Computed values

- WMo3S8 (Pm), isolated sheet, 1L: r2SCAN calculated E_gap 1.9 eV
- (10-11)-oriented α-Ga2O3 surface (R-3c), thickness t = 8.4 Å: HSE06@PBE calculated E_gap 3.4 eV [measured: bulk Ga2O3 (α, corundum, R-3c): band gap 5.1 eV]
- (311)-oriented bcc Nb surface, thickness t = 4.0 Å: PBEsol calculated E_gap 0.0 eV [measured: bulk Nb (Im-3m): band gap 0 eV (a metal, no gap)]
- ScInGe2O7 (C2): HSE06 calculated E_gap 4.5 eV